Relaxed structures from a DFT study of CoCp2 adsorbed on bare bixbyite In2O3(111)

They can include metastable forms and reference structures, such as a clean host or a free molecule. Learned potentials proposed many of the starting structures, and made any amorphous part.

A slab (C10CoH10In48O72, net moment 1 μB), relaxed in r2SCAN+rVV10 with the first 40 atoms held:
141
Lattice="14.3236 0 0 -7.1618 12.4046 0 0 0 29" pbc="T T F"
O -0.072 6.263 5
O 1.769 9.211 5
O -1.705 9.331 5
O 3.417 6.011 5.369
O -3.668 6.436 5.37
O 0.243 12.359 5.369
O 10.505 0.03 5.508
O 8.788 2.981 5.468
O 1.933 3.287 5.507
O 5.347 3.3 5.468
O 7.343 6.12 5.468
O 9.039 9.083 5.508
In -0.003 8.268 5.784
In 6.966 1.944 5.857
In 9.152 5.06 5.857
In 5.36 5.396 5.857
In -1.804 5.543 5.966
In 3.259 8.071 5.965
In -1.462 11.191 5.966
In 10.611 2.016 6.104
In 3.6 2.203 6.105
In 1.517 5.307 6.093
In 7.268 8.181 6.105
In -3.327 8.433 6.094
In 1.802 11.065 6.093
In 0.326 2.225 6.333
In -5.4 11.005 6.333
In 5.066 11.575 6.333
O 1.904 0.682 6.372
O 12.775 1.308 6.37
O 6.798 10.41 6.373
O 5.116 0.781 6.595
O 11.085 4.04 6.595
O 5.277 7.579 6.595
O -0.346 4.232 6.854
O 3.665 9.989 6.854
O -3.326 10.585 6.854
O 1.596 7.308 7.069
O -1.633 7.364 7.07
O 0.03 10.133 7.069
O 7.221 2.196 7.967
O 5.452 5.048 7.967
O 8.804 5.153 7.966
O 10.517 1.817 8.24
O 3.475 2.383 8.24
O 7.486 8.2 8.24
O 1.929 4.867 8.382
O -3.913 8.296 8.38
O 1.979 11.641 8.384
O 0.307 1.99 8.476
O -5.594 11.137 8.477
O 5.279 11.677 8.475
In 2.049 0.825 8.802
In 5.355 1.288 8.751
In 12.578 1.363 8.809
In 10.526 3.991 8.751
In 5.597 7.122 8.753
In 6.847 10.213 8.805
In -0.005 4.141 8.972
In 7.158 4.133 8.98
In -3.575 10.334 8.969
In 3.577 10.333 8.976
In 1.74 6.912 9.114
In -2.049 7.438 9.115
In 0.304 10.455 9.114
In 8.716 1.145 9.195
In 3.795 4.28 9.191
In 8.969 6.972 9.189
O -0.309 6.286 9.504
O 1.873 8.996 9.507
O -1.565 9.527 9.503
O -1.937 3.4 9.591
O 5.182 9.028 9.595
O -3.251 12.379 9.591
O 6.826 0.059 9.729
O 10.854 5.88 9.725
O 3.798 6.456 9.729
O 5.514 3.104 10.006
O 8.867 3.223 10.003
O 7.091 6.069 10.002
O 1.636 0.909 10.87
O 12.718 0.959 10.874
O 7.124 10.542 10.871
O 0.331 4.03 11.104
O -3.84 10.099 11.1
O 3.51 10.683 11.114
O 9.19 7.482 11.349
O 9.043 0.699 11.361
O 3.247 4.212 11.357
In -0.33 6.05 11.635
O 1.552 6.955 11.628
O -1.917 7.582 11.625
In 2.089 9.096 11.638
In -1.759 9.663 11.634
O 0.36 10.268 11.63
In -1.543 2.972 11.829
In 5.355 9.596 11.844
In -3.822 12.246 11.82
In 7.053 0.081 11.855
In 10.72 6.064 11.851
In 3.706 6.253 11.854
In 8.626 9.475 11.941
In 11.054 0.198 11.978
In 1.799 2.737 11.956
In 0 0.002 12.07
In 8.956 2.875 12.098
In 5.162 3.2 12.102
In 7.348 6.327 12.097
O 6.969 2.139 12.524
O -1.934 4.974 12.474
O 8.973 4.973 12.518
O 5.525 5.288 12.52
O 3.822 8.245 12.476
O -1.894 11.59 12.479
O 10.907 2.248 12.621
O 6.93 8.337 12.627
O 3.631 1.826 12.658
O 0.058 1.992 12.952
O -5.464 11.35 12.961
O 5.412 11.475 12.98
H 0.19 1.862 14.837
H -5.712 10.503 14.818
H 6.118 11.376 14.826
H 2.627 0.843 14.865
C 8.01 10.575 15.719
C 6.684 11.101 15.722
C 2.075 1.124 15.752
C 0.759 1.675 15.755
Co -6.365 12.31 16.756
C 2.488 0.951 17.106
C 0.362 1.843 17.114
C -5.909 10.375 17.072
C 6.277 11.235 17.081
H 3.419 0.515 17.433
H -0.6 2.2 17.449
H -4.94 10.031 17.401
H 5.34 11.65 17.42
C 7.342 10.787 17.92
C 1.427 1.397 17.953
H 1.418 1.36 19.032
H 7.352 10.798 18.999

A slab (C10CoH10In48O72, net moment 1 μB), relaxed in r2SCAN+rVV10 with the first 40 atoms held:
141
Lattice="14.3236 0 0 -7.1618 12.4046 0 0 0 29" pbc="T T F"
O -0.072 6.263 5
O 1.769 9.211 5
O -1.705 9.331 5
O 3.417 6.011 5.369
O -3.668 6.436 5.37
O 0.243 12.359 5.369
O 10.505 0.03 5.508
O 8.788 2.981 5.468
O 1.933 3.287 5.507
O 5.347 3.3 5.468
O 7.343 6.12 5.468
O 9.039 9.083 5.508
In -0.003 8.268 5.784
In 6.966 1.944 5.857
In 9.152 5.06 5.857
In 5.36 5.396 5.857
In -1.804 5.543 5.966
In 3.259 8.071 5.965
In -1.462 11.191 5.966
In 10.611 2.016 6.104
In 3.6 2.203 6.105
In 1.517 5.307 6.093
In 7.268 8.181 6.105
In -3.327 8.433 6.094
In 1.802 11.065 6.093
In 0.326 2.225 6.333
In -5.4 11.005 6.333
In 5.066 11.575 6.333
O 1.904 0.682 6.372
O 12.775 1.308 6.37
O 6.798 10.41 6.373
O 5.116 0.781 6.595
O 11.085 4.04 6.595
O 5.277 7.579 6.595
O -0.346 4.232 6.854
O 3.665 9.989 6.854
O -3.326 10.585 6.854
O 1.596 7.308 7.069
O -1.633 7.364 7.07
O 0.03 10.133 7.069
O 7.215 2.201 7.961
O 5.448 5.045 7.962
O 8.807 5.159 7.964
O 10.522 1.813 8.244
O 3.474 2.386 8.236
O 7.485 8.205 8.243
O 1.928 4.869 8.38
O -3.912 8.297 8.381
O 1.977 11.643 8.385
O 0.303 1.982 8.479
O -5.597 11.138 8.482
O 5.276 11.674 8.477
In 5.599 7.109 8.739
In 2.057 0.828 8.801
In 5.348 1.289 8.751
In 12.581 1.352 8.828
In 10.534 3.99 8.753
In 6.852 10.219 8.801
In -0.002 4.135 8.976
In 7.157 4.138 8.97
In -3.573 10.335 8.974
In 3.57 10.34 8.969
In 1.738 6.915 9.115
In -2.048 7.438 9.116
In 0.299 10.457 9.114
In 8.703 1.153 9.174
In 3.79 4.278 9.192
In 8.971 6.976 9.193
O -0.308 6.283 9.502
O 1.882 9.006 9.516
O -1.563 9.526 9.506
O -1.933 3.377 9.608
O 5.174 9.021 9.566
O -3.251 12.376 9.587
O 6.82 0.059 9.719
O 10.854 5.878 9.728
O 3.799 6.461 9.724
O 5.516 3.111 9.999
O 8.862 3.229 9.986
O 7.092 6.073 9.996
O 1.653 0.931 10.861
O 12.714 0.898 10.909
O 7.074 10.557 10.892
O 0.339 4.035 11.109
O -3.845 10.098 11.103
O 3.558 10.686 11.133
O 9.014 0.703 11.326
O 3.238 4.218 11.352
O 9.186 7.491 11.357
In -0.332 6.049 11.637
O 1.546 6.963 11.622
O -1.916 7.583 11.615
In 2.081 9.101 11.648
In -1.766 9.662 11.638
O 0.365 10.276 11.633
In 5.355 9.501 11.741
In 7.036 0.089 11.848
In -1.526 2.973 11.846
In 3.691 6.237 11.849
In -3.821 12.249 11.847
In 10.986 0.23 11.939
In 10.722 6.074 11.856
In 1.803 2.742 11.992
In 8.62 9.486 11.971
In 0.061 0.037 12.062
In 8.934 2.898 12.076
In 5.166 3.207 12.097
In 7.348 6.319 12.093
O 6.974 2.145 12.515
O -1.937 4.978 12.469
O 8.972 4.98 12.511
O 5.523 5.292 12.506
O 3.815 8.229 12.462
O -1.89 11.585 12.471
O 3.654 1.834 12.608
O 10.891 2.272 12.55
O 6.91 8.326 12.601
O 0.053 1.988 12.948
O -5.485 11.355 12.937
O 5.401 11.445 13.038
C 5.122 11.321 14.475
H 1.701 11.076 14.569
H 3.845 9.431 14.678
C 2.737 11.369 14.686
C 3.887 10.51 14.764
C 10.384 0.305 14.894
H 6.022 10.919 14.945
H 9.791 1.205 14.953
C 11.802 0.198 15.088
H 12.445 1.047 15.284
Co 3.581 11.56 16.435
H 2.982 9.157 17.683
C 3.201 10.196 17.876
H 1.171 11.137 17.869
H 5.441 10.222 18.024
C 4.505 10.758 18.046
C 2.24 11.245 17.974
C 10.104 0.056 18.177
C 4.339 12.162 18.215
H 12.295 0.48 18.32
H 9.667 1.039 18.255

A slab (C10CoH10In48O72, net moment 1 μB), relaxed in r2SCAN+rVV10 with the first 40 atoms held:
141
Lattice="14.3236 0 0 -7.1618 12.4046 0 0 0 29" pbc="T T F"
O -0.072 6.263 5
O 1.769 9.211 5
O -1.705 9.331 5
O 3.417 6.011 5.369
O -3.668 6.436 5.37
O 0.243 12.359 5.369
O 10.505 0.03 5.508
O 8.788 2.981 5.468
O 1.933 3.287 5.507
O 5.347 3.3 5.468
O 7.343 6.12 5.468
O 9.039 9.083 5.508
In -0.003 8.268 5.784
In 6.966 1.944 5.857
In 9.152 5.06 5.857
In 5.36 5.396 5.857
In -1.804 5.543 5.966
In 3.259 8.071 5.965
In -1.462 11.191 5.966
In 10.611 2.016 6.104
In 3.6 2.203 6.105
In 1.517 5.307 6.093
In 7.268 8.181 6.105
In -3.327 8.433 6.094
In 1.802 11.065 6.093
In 0.326 2.225 6.333
In -5.4 11.005 6.333
In 5.066 11.575 6.333
O 1.904 0.682 6.372
O 12.775 1.308 6.37
O 6.798 10.41 6.373
O 5.116 0.781 6.595
O 11.085 4.04 6.595
O 5.277 7.579 6.595
O -0.346 4.232 6.854
O 3.665 9.989 6.854
O -3.326 10.585 6.854
O 1.596 7.308 7.069
O -1.633 7.364 7.07
O 0.03 10.133 7.069
O 7.219 2.199 7.966
O 5.45 5.049 7.967
O 8.804 5.155 7.966
O 10.516 1.817 8.24
O 3.474 2.384 8.24
O 7.485 8.2 8.24
O 1.928 4.866 8.384
O -3.913 8.295 8.38
O 1.976 11.642 8.38
O 0.308 1.99 8.475
O -5.594 11.138 8.476
O 5.278 11.677 8.476
In 2.048 0.825 8.807
In 5.352 1.29 8.751
In 12.579 1.365 8.807
In 10.528 3.991 8.752
In 5.596 7.12 8.751
In 6.848 10.213 8.802
In -0.005 4.137 8.976
In 7.157 4.136 8.98
In -3.574 10.334 8.968
In 3.573 10.332 8.971
In 1.738 6.911 9.114
In -2.048 7.437 9.115
In 0.303 10.456 9.114
In 8.712 1.147 9.19
In 3.792 4.279 9.196
In 8.968 6.973 9.188
O -0.309 6.282 9.508
O 1.87 8.993 9.504
O -1.564 9.524 9.503
O -1.937 3.4 9.592
O 5.182 9.027 9.593
O -3.252 12.379 9.589
O 6.823 0.06 9.726
O 10.852 5.882 9.727
O 3.797 6.458 9.73
O 5.514 3.109 10.004
O 8.867 3.226 10.001
O 7.09 6.074 10.006
O 1.629 0.904 10.874
O 12.723 0.961 10.871
O 7.127 10.53 10.871
O 0.332 4.02 11.114
O -3.836 10.099 11.098
O 3.503 10.68 11.104
O 9.04 0.701 11.352
O 3.242 4.215 11.363
O 9.185 7.482 11.352
In -0.329 6.044 11.639
O 1.55 6.956 11.633
O -1.918 7.58 11.627
In 2.087 9.095 11.635
In -1.757 9.661 11.634
O 0.361 10.27 11.626
In -1.535 2.966 11.844
In 5.355 9.59 11.825
In -3.82 12.248 11.819
In 7.049 0.084 11.852
In 10.721 6.063 11.852
In 3.702 6.252 11.856
In 8.636 9.475 11.946
In 11.048 0.2 11.952
In 1.799 2.727 11.977
In 8.957 2.877 12.096
In 5.165 3.205 12.1
In 7.349 6.331 12.1
In 7.159 12.4 12.071
O 6.973 2.142 12.519
O -1.934 4.971 12.476
O 8.975 4.975 12.522
O 5.527 5.295 12.521
O 3.824 8.246 12.474
O -1.893 11.586 12.477
O 3.644 1.825 12.627
O 10.906 2.243 12.616
O 6.937 8.345 12.664
O 0.06 1.976 12.977
O -5.467 11.341 12.958
O 5.396 11.47 12.954
H 7.242 9.592 14.789
H -5.077 11.96 14.783
H 0.145 1.338 14.894
H 5.289 11.327 14.883
C 1.735 0.004 15.713
C 6.795 9.945 15.71
C 0.65 0.928 15.771
C 5.714 10.87 15.779
Co 7.342 11.608 16.75
C 7.184 9.613 17.04
C -5.046 12.089 17.049
C 0.36 1.175 17.146
C 5.431 11.107 17.156
H 8.001 8.967 17.32
H -4.283 11.383 17.338
H -0.438 1.797 17.52
H 4.693 11.794 17.54
C 1.266 0.408 17.94
C 6.338 10.331 17.939
H 1.276 0.351 19.018
H 6.404 10.321 19.017

A slab (C10CoH10In48O72, net moment 1 μB), relaxed in r2SCAN+rVV10 with the first 40 atoms held:
141
Lattice="14.3236 0 0 -7.1618 12.4046 0 0 0 29" pbc="T T F"
O -0.072 6.263 5
O 1.769 9.211 5
O -1.705 9.331 5
O 3.417 6.011 5.369
O -3.668 6.436 5.37
O 0.243 12.359 5.369
O 10.505 0.03 5.508
O 8.788 2.981 5.468
O 1.933 3.287 5.507
O 5.347 3.3 5.468
O 7.343 6.12 5.468
O 9.039 9.083 5.508
In -0.003 8.268 5.784
In 6.966 1.944 5.857
In 9.152 5.06 5.857
In 5.36 5.396 5.857
In -1.804 5.543 5.966
In 3.259 8.071 5.965
In -1.462 11.191 5.966
In 10.611 2.016 6.104
In 3.6 2.203 6.105
In 1.517 5.307 6.093
In 7.268 8.181 6.105
In -3.327 8.433 6.094
In 1.802 11.065 6.093
In 0.326 2.225 6.333
In -5.4 11.005 6.333
In 5.066 11.575 6.333
O 1.904 0.682 6.372
O 12.775 1.308 6.37
O 6.798 10.41 6.373
O 5.116 0.781 6.595
O 11.085 4.04 6.595
O 5.277 7.579 6.595
O -0.346 4.232 6.854
O 3.665 9.989 6.854
O -3.326 10.585 6.854
O 1.596 7.308 7.069
O -1.633 7.364 7.07
O 0.03 10.133 7.069
O 7.215 2.201 7.961
O 5.448 5.045 7.962
O 8.807 5.159 7.964
O 10.522 1.813 8.244
O 3.475 2.386 8.236
O 7.485 8.205 8.243
O 1.928 4.869 8.38
O -3.912 8.297 8.381
O 1.977 11.643 8.385
O 0.303 1.983 8.478
O -5.597 11.138 8.482
O 5.276 11.674 8.477
In 5.599 7.109 8.739
In 2.057 0.828 8.801
In 5.348 1.288 8.751
In 12.581 1.352 8.827
In 10.534 3.99 8.753
In 6.852 10.219 8.802
In -0.002 4.135 8.976
In 7.157 4.138 8.97
In -3.574 10.335 8.974
In 3.57 10.34 8.969
In 1.739 6.915 9.116
In -2.047 7.438 9.116
In 0.299 10.457 9.115
In 8.703 1.153 9.174
In 3.791 4.278 9.192
In 8.971 6.976 9.193
O -0.308 6.283 9.502
O 1.882 9.006 9.517
O -1.563 9.526 9.506
O -1.933 3.377 9.607
O 5.174 9.021 9.566
O -3.251 12.376 9.587
O 6.82 0.059 9.719
O 10.854 5.878 9.728
O 3.799 6.46 9.724
O 5.517 3.111 10
O 8.863 3.229 9.986
O 7.092 6.073 9.996
O 1.653 0.932 10.86
O 12.714 0.899 10.908
O 7.074 10.556 10.892
O 0.339 4.035 11.108
O -3.845 10.098 11.103
O 3.559 10.686 11.134
O 9.014 0.703 11.326
O 3.238 4.217 11.352
O 9.186 7.492 11.357
In -0.332 6.049 11.637
O 1.546 6.963 11.623
O -1.916 7.583 11.615
In 2.082 9.101 11.649
In -1.766 9.661 11.638
O 0.365 10.275 11.633
In 5.356 9.501 11.743
In 7.037 0.088 11.849
In -1.526 2.974 11.845
In 3.691 6.237 11.849
In -3.821 12.249 11.848
In 10.987 0.23 11.938
In 10.722 6.074 11.856
In 1.804 2.743 11.993
In 8.62 9.486 11.972
In 0.061 0.037 12.06
In 8.936 2.898 12.076
In 5.167 3.206 12.097
In 7.348 6.319 12.093
O 6.975 2.144 12.516
O -1.937 4.978 12.469
O 8.972 4.981 12.511
O 5.523 5.292 12.506
O 3.816 8.229 12.461
O -1.89 11.585 12.471
O 3.655 1.834 12.609
O 10.892 2.272 12.553
O 6.911 8.326 12.603
O 0.053 1.988 12.948
O -5.485 11.356 12.937
O 5.406 11.447 13.036
C 5.132 11.348 14.477
H 1.738 10.857 14.582
H 3.993 9.38 14.745
C 2.75 11.228 14.687
C 10.295 0.203 14.845
C 3.959 10.461 14.794
H 9.635 1.058 14.875
C 11.719 0.208 15.044
H 6.057 11.03 14.961
H 12.297 1.108 15.211
Co 3.575 11.549 16.427
H 3.229 9.148 17.771
C 3.337 10.211 17.922
H 1.22 10.933 17.883
C 2.271 11.157 17.98
C 10.003 0.042 18.134
H 5.561 10.478 18.065
C 4.575 10.913 18.066
H 9.465 0.976 18.173
C 4.261 12.298 18.18
H 12.137 0.699 18.255
